Simulation summary

| Formula | Case | Theory | Remark | Quadrupole coupling C_Q of ²H [MHz] | Field-gradient asymmetry η |
|---|---|---|---|---|---|
| amorphous InGaZnO$_4$ cooled from the melt at 270 K/ps | H atom (of a hydroxyl; nearest O at 0.964 and 2.29 Å; its O has Ga at 2.06 Å (which has 5 O), Zn at 2.14 Å (5 O), In at 2.17 Å (6 O)) at interstitial H (charge +1; as a hydroxyl; nearest metals Ga at 2.3 Å, In at 2.5 Å, Ga at 2.5 Å, Zn at 2.6 Å and Ga at 2.7 Å) | LAK on r2SCAN geometries | such values missed their lab check, which had only other elements; a learned potential made the glass | 0.307 | 0.05 |